DFT results

Task: estimate the r²SCAN result for the (110) surface of Al2SiS (I-42d).
Answer: E_vac − E_VBM 5.31 eV

Q: What does r²SCAN give for a P_{i} center in Ti3Ni7 (C2/m)?
A: The lattice volume expansion due to a single phosphorus interstitial is 16.4 Å3 and the change in total magnetization of the cell upon insertion of one P atom is 0.00 μ_B.

Q: What does r²SCAN give for La2NiIr (Amm2)?
A: The shear modulus G is 19 GPa and the tensile modulus is 53 GPa.

Q: What does r2SCAN, against HSE06's band edges give for an O_{i} center in GeSi3O8 (P3221)?
A: The donor level below the CBM is 5.78 eV, the acceptor ionization energy is 3.73 eV and the deepest defect level measured from the nearest band edge is 3.24 eV.

Q: What does the study of adsorption in HSE06 (starting from r2SCAN's structures) give for the (0001) surface of Ta3GaC2 (P63/mmc)?
A: The energy of hydrogen adsorption with the Heyd–Scuseria–Ernzerhof (HSE06) functional is -1.51 eV, the energy of nitrogen adsorption with the Heyd–Scuseria–Ernzerhof (HSE06) functional is -2.22 eV and the E_ads(H) − E_ads(N) (HSE06) is 0.706 eV.

Task: estimate the HSE result for TaNbO4 (P21/c).
Answer: net spin moment 0.00 μB per atom

Q: What does r²SCAN give for the (100) surface of Mo3Mn3B4 (Amm2) (slab: large)?
A: The E_ads(N) from r2SCAN is -2.51 eV.

Task: estimate the r²SCAN result for the (0001) surface of Ba2NiSn6 (P-3m1) (without spin polarization).
Answer: E_surf 0.45 J/m2

Task: estimate the r²SCAN result for Mg2RhCu3 (R-3m).
Answer: bulk elastic modulus 120 GPa

Q: What does r²SCAN give for Ba3Ru2O8 (C2/m)?
A: The density is 5.72 g/cm³, the ΔE vs. competing phases is 152 meV atom⁻¹ and the cohesive energy per atom is 5.18 eV/atom.

Task: estimate the r2SCAN+D4 result for Ga3AlSe4 (P63mc).
Answer: bulk elastic modulus 30 GPa

Q: What does r²SCAN give for SrGeTeO6 (P312)?
A: The shear modulus G is 56 GPa and the tensile modulus is 144 GPa.

Q: What does G0W0@r2SCAN (with r2SCAN's spin-orbit coupling added) give for SrPbSiO4 (P212121)?
A: The computed G0W0+SOC direct band gap is 5.45 eV and the computed difference between the direct and fundamental band gaps (G0W0+SOC) is 0.00 eV.

Task: estimate the r2SCAN+rVV10 result for anti-CdI2-type Ti2O.
Answer: elongation of the Wulff polyhedron 1, ECS flatness 1.082, average surface energy γ_avg of the Wulff particle 2.20 J/m2, formation energy of a 5 nm nanoparticle -1.810 eV/atom and equilibrium crystal shape (ECS) sphericity Ψ 0.91

Q: What does r²SCAN give for Ba6SrHf(BO3)6 (R-3)?
A: The heat of formation is -3.11 eV/atom.

Q: What does r²SCAN give for Hg4Zn8O11(OH) (P1) (without spin polarization)?
A: The atomic volume is 13.1 Å3/atom.

Task: estimate the r²SCAN result for GdNiRh (Imma).
Answer: heat of formation -0.57 eV/atom

Q: What does r2SCAN+rVV10 give for Li4SrP2 (R-3m)?
A: The shear modulus G is 39 GPa and the tensile modulus is 91 GPa.

Q: What does r²SCAN give for the (021) surface of MgHf3N4 (Cmmm)?
A: The electron work function is 1.93 eV.

Q: What does HSE06+D3 give for LaSc15In16S48 (P1)?
A: The computed E_gap is 2.63 eV.

Task: estimate the r2SCAN+rVV10 result for La4CoIn (F-43m) (remark: the magnetic order is undecided).
Answer: net spin moment 0.00 μB per atom

Q: What does r2SCAN+U give for CoSn(PO4)2 (P21/m)?
A: The shear modulus G is 45 GPa and the tensile modulus is 103 GPa.

Task: estimate the r2SCAN+rVV10 result for the (013) surface of Sc5Ni4Ge6 (Immm) (no spin).
Answer: E_surf 1.67 J/m2

Q: What does r2SCANh give for Ba3Sn13O16 (P-6) (without spin polarization)?
A: The computed E_gap is 2.59 eV.

Task: estimate the r2SCANh result for InGa15Ge8S8 (C2).
Answer: computed band gap in the presence of spin-orbit coupling 1.59 eV, density 4.66 g/cm³ and ΔE vs. competing phases 15 meV atom⁻¹

Q: What does GGA-PBEsol give for HfTaAl6 (P4/mmm)?
A: The bulk elastic modulus is 124 GPa.

Q: What does r²SCAN give for TbRhSn (P-62m)?
A: The heat of formation is -0.97 eV/atom.

Task: estimate the r²SCAN result for LaCu3 (Cmcm).
Answer: computed E_gap 0.00 eV

Task: estimate the r²SCAN result for the (112) surface of NaErF4 (I41/amd).
Answer: E_surf 0.47 J/m2

Q: What does r2SCANh give for Al15Si8BiSe8 (C2)?
A: The computed band gap in the presence of spin-orbit coupling is 1.49 eV, the density is 3.22 g/cm³ and the ΔE vs. competing phases is 116 meV atom⁻¹.

Task: estimate the a hydrogen-like model (on r2SCAN's band mass) result for a Cd_{Ag} center in Ag5GeO4 (P21/c) (remark: a hydrogen-like estimate).
Answer: donor level below the CBM 0.04 eV and deepest defect level measured from the nearest band edge 0.04 eV

Q: What does r2SCAN+U give for Ni8CoRh15O32 (Cm)?
A: The heat of formation is -1.02 eV/atom.